Q: What does r2SCAN linear response give for TiRuO4 in Cmmm, No. 65 (transition: Néel)?
A: The mean-field Néel temperature by linear response is 373 K, the Curie-Weiss temperature by linear response is -438 K, the magnon bandwidth by linear response is 124 meV and the magnon speed by linear response is 57.4 km/s.